First-principles data

We ran WC on ScInAl2N4 (space group C2/m) (at 6 GPa) and found that its calculated min. direct gap is 2.030 eV.